Computed values

| formula | case | method | remark | BE(O 1s) relative to E_vac of the surface prior to adsorption (single-line experimental calibration) [eV] | O 1s chemical shift referenced to the substrate's own O 1s line [eV] | ΔBE_initial(O 1s) vs. substrate peak [eV] | relaxation contribution to the O 1s chemical shift with respect to the substrate peak [eV] |
|---|---|---|---|---|---|---|---|
| (101) face of alpha-cristobalite SiO2 carrying 4.9 hydroxyls per square nanometre as single silanols | surface O atom (bonded to H and Si, and to Hf of the adsorbate; level with the adsorbate-free surface's top heavy atom) beside the adsorbed product of the step O-Hf(NEtMe)3* + Me2NNH2 → O-Hf(NEtMe)2(NHNMe2)* + HNEtMe (earlier: Hf(NEtMe)4 binds at O-H and loses NEtMe as HNEtMe), θ = 0.61 nm⁻² | r²SCAN ΔSCF on r²SCAN+rVV10 geometries | its lab check passed, but had no case like this; the product may have lower forms | 538.83 | 0.86 | 0.81 | 0.05 |